Computed values

According to RPBE, trigonal Ge3Si2C (P3m1, No. 156) (biaxial ε∥ = +1%, (11-20) plane) has an average DOS within approximately ±0.2 eV of the Fermi level of 0.071 states/eV per atom.
At the PBEsol level, rhombohedral ZrTaW2Mo4 (R-3m, No. 166) shows an average DOS within approximately ±0.2 eV of the Fermi level of 0.629 states/eV per atom.